According to HSE06, Te on Si's site next to a vacancy of Si in diamond cubic Si (space group Fd-3m) (net spin 2 μB at charge 0 and 1 μB at charge -1) (remark: the spin is unsure; such values missed their lab check) has a relaxation energy (charge 0, from the geometry of charge -1) of 0.19 eV, a Huang Rhys factor (charge 0, from the geometry of charge -1) of 11, an effective phonon energy (charge 0, along the 0/-1 configuration coordinate) of 17 meV, a relaxation energy (charge -1, from the geometry of charge 0) of 0.17 eV, a Huang Rhys factor (charge -1, from the geometry of charge 0) of 11 and an effective phonon energy (charge -1, along the 0/-1 configuration coordinate) of 16 meV.

At the HSE06 level, Se substituting for O in α-quartz silica (net spin 1 μB at charge -1 and 0 μB at charge -2, in a metastable form at charge -2) (remark: one charge is never the lowest (negative U); it has rearranged away from the named sites; such values missed their lab check) shows a relaxation energy (charge -1, from the geometry of charge -2) of 3.24 eV and a relaxation energy (charge -2, from the geometry of charge -1) of 1.79 eV.

According to HISS, interstitial C in monoclinic HfO2 (space group P21/c) (net spin 0 μB at charge +2 and 1 μB at charge +1) (remark: such values missed their lab check) has a relaxation energy (charge +2, from the geometry of charge +1) of 1.78 eV, a Huang Rhys factor (charge +2, from the geometry of charge +1) of 40, an effective phonon energy (charge +2, along the +2/+1 configuration coordinate) of 41 meV, a relaxation energy (charge +1, from the geometry of charge +2) of 1.48 eV, a Huang Rhys factor (charge +1, from the geometry of charge +2) of 33 and an effective phonon energy (charge +1, along the +2/+1 configuration coordinate) of 41 meV.

According to r²SCAN, a vacancy of Zn in InGaZnO4 (space group P2/m) (with its cations ordered, net spin 1 μB at charge -1 and 0 μB at charge -2) (remark: one charge is never the lowest (negative U); from an extrapolated curve; such values missed their lab check) has a relaxation energy (charge -1, from the geometry of charge -2) of 0.36 eV and a Huang Rhys factor (charge -1, from the geometry of charge -2) of 7.0.

At the DD-r2SCAN level, a Hf vacancy in hafnium silicate (space group I4<sub>1</sub>/amd, no. 141) (net spin 0 μB at charge 0 and 1 μB at charge -1) (remark: a lower electronic state was found; one charge is never the lowest (negative U); such values missed their lab check) shows a relaxation energy (charge 0, from the geometry of charge -1) of 3.24 eV and a relaxation energy (charge -1, from the geometry of charge 0) of 5.14 eV.

According to DD-r2SCAN, Ag substituting for Si in 4H-silicon carbide (space group P6<sub>3</sub>mc, no. 186) (on the hexagonal site of Si, net spin 2 μB at charge -1 and 1 μB at charge -2) (remark: the spin is unsure; such values missed their lab check) has a relaxation energy (charge -1, from the geometry of charge -2) of 0.27 eV, a Huang Rhys factor (charge -1, from the geometry of charge -2) of 4.3, an effective phonon energy (charge -1, along the -1/-2 configuration coordinate) of 51 meV, a relaxation energy (charge -2, from the geometry of charge -1) of 0.28 eV, a Huang Rhys factor (charge -2, from the geometry of charge -1) of 4.2 and an effective phonon energy (charge -2, along the -1/-2 configuration coordinate) of 54 meV.

At the r²SCAN level, Be substituting for Al adjacent to an Al vacancy in aluminum nitride (net spin 1 μB at charge -1 and 0 μB at charge -2) (remark: the spin is unsure; may be a broken-symmetry spin state; the pair isn't bound at some charges; such values missed their lab check) shows a relaxation energy (charge -1, from the geometry of charge -2) of 0.51 eV, a Huang Rhys factor (charge -1, from the geometry of charge -2) of 6.9, an effective phonon energy (charge -1, along the -1/-2 configuration coordinate) of 60 meV, a relaxation energy (charge -2, from the geometry of charge -1) of 0.49 eV, a Huang Rhys factor (charge -2, from the geometry of charge -1) of 6.3 and an effective phonon energy (charge -2, along the -1/-2 configuration coordinate) of 63 meV.

According to HISS, a N vacancy adjacent to a Si vacancy in beta-silicon nitride (on the N site with 3 Si neighbours at a mean 1.73 Å, net spin 1 μB at charge -2 and 0 μB at charge -3) (remark: one charge is never the lowest (negative U); such values missed their lab check) has a relaxation energy (charge -2, from the geometry of charge -3) of 0.94 eV, a Huang Rhys factor (charge -2, from the geometry of charge -3) of 14, an effective phonon energy (charge -2, along the -2/-3 configuration coordinate) of 61 meV, a relaxation energy (charge -3, from the geometry of charge -2) of 1.02 eV, a Huang Rhys factor (charge -3, from the geometry of charge -2) of 14 and an effective phonon energy (charge -3, along the -2/-3 configuration coordinate) of 64 meV.

At the HISS level, a Si vacancy in disilicon dinitride oxide (space group Cmc2<sub>1</sub>, no. 36) (net spin 1 μB at charge +1 and 0 μB at charge 0) (remark: such values missed their lab check) shows a relaxation energy (charge +1, from the geometry of charge 0) of 1.13 eV, a Huang Rhys factor (charge +1, from the geometry of charge 0) of 20, an effective phonon energy (charge +1, along the +1/0 configuration coordinate) of 48 meV, a relaxation energy (charge 0, from the geometry of charge +1) of 1.22 eV, a Huang Rhys factor (charge 0, from the geometry of charge +1) of 21 and an effective phonon energy (charge 0, along the +1/0 configuration coordinate) of 52 meV.

At the HSE06 level, an O vacancy adjacent to a H interstitial defect in bixbyite indium oxide (net spin 1 μB at charge +2 and 0 μB at charge +1, in a metastable form at charge +1) (remark: one charge is never the lowest (negative U); the pair isn't bound at some charges; from an extrapolated curve; such values missed their lab check) shows a relaxation energy (charge +1, from the geometry of charge +2) of 0.40 eV and a Huang Rhys factor (charge +1, from the geometry of charge +2) of 16.

According to r²SCAN, W substituting for Hf in ordered Hf<sub>0.5</sub>Zr<sub>0.5</sub>O<sub>2</sub> (space group Pc, no. 7) (net spin 2 μB at charge 0 and 3 μB at charge -1) (remark: from an extrapolated curve; such values missed their lab check) has a relaxation energy (charge -1, from the geometry of charge 0) of 1.08 eV and a Huang Rhys factor (charge -1, from the geometry of charge 0) of 45.

According to HSE06, Cd substituting for Ga adjacent to Si substituting for Ga in gallium nitride (net spin 1 μB at charge +1 and 0 μB at charge 0) (remark: from an extrapolated curve; such values missed their lab check) has a relaxation energy (charge +1, from the geometry of charge 0) of 0.34 eV and a Huang Rhys factor (charge +1, from the geometry of charge 0) of 8.2.

At the r²SCAN level, a substitutional Hg dopant in germanium (net spin 1 μB at charge -1 and 0 μB at charge -2) (remark: depends on the cell's size; such values missed their lab check) shows a relaxation energy (charge -1, from the geometry of charge -2) of 0.02 eV, a Huang Rhys factor (charge -1, from the geometry of charge -2) of 1.7, an effective phonon energy (charge -1, along the -1/-2 configuration coordinate) of 14 meV, a relaxation energy (charge -2, from the geometry of charge -1) of 0.03 eV, a Huang Rhys factor (charge -2, from the geometry of charge -1) of 2.1 and an effective phonon energy (charge -2, along the -1/-2 configuration coordinate) of 15 meV.

According to r²SCAN, a Ru interstitial defect in sapphire (alumina) (net spin 2 μB at charge 0 and 1 μB at charge -1) (remark: the spin is unsure; a lower electronic state was found; one charge is never the lowest (negative U); from an extrapolated curve; such values missed their lab check) has a relaxation energy (charge -1, from the geometry of charge 0) of 3.27 eV.

According to HISS, a Zr vacancy in monoclinic zirconia (net spin 0 μB at charge 0 and 1 μB at charge -1) (remark: a lower electronic state was found; such values missed their lab check) has a relaxation energy (charge 0, from the geometry of charge -1) of 2.85 eV.